| formula | system | functional | remark | adsorption energy for molecular (undissociated) adsorption, negative if favorable [eV] |
|---|---|---|---|---|
| amorphous HfO2 with 6.7 OH per nm² | tricarbonyl(trimethylenemethane)ruthenium adsorbed on a full inhibitor layer of (dimethylamino)trimethylsilane (bound by SiMe3(NMe2) + H* → SiC3H9* + C2H7N; 2.5 per nm²), less one molecule per cell,, 1.19 nm² cell | HSE06-D3(BJ)//r2SCAN+rVV10 | not checked against measurements; one patch of a glass that a learned potential made | -0.91 |
| clean TiN(100) | MoOF4 adsorbed on a full inhibitor layer of butanethiol (bound by BuSH → C4H9S* + ½ H2; 5.6 per nm²), in-plane cell area 1.78 nm² | r2SCAN+rVV10 | not checked against measurements; its electronic state is in doubt; the adsorbed precursor is ionized, so this holds only at about one per cell; the reference layer relaxed to a lower form | -0.72 |